Calculated properties

r2SCAN predicts that monoclinic Ir₃Sn₂Ge₂ [C2/m, #12] has a worst-axis ρ_0λ of 26.0 ×10⁻¹⁶ Ω m².
r2SCAN+U predicts that trigonal CaFePuO₆ [P3̄1c, #163] has a V/N of 13.5 Å^3/atom.